[r2SCAN] WRh5 in #189, V_{W}⁰, supercell size: 36 atoms, chemical potential limit: W-rich: ΔEf = 3.38 eV
[PBEsol] Pb6SnSe4Te3 in #8, Te_{Se}⁰ (site 2 of 4), 42-atom cell, μi = μi(pure element): ΔEf = 0.36 eV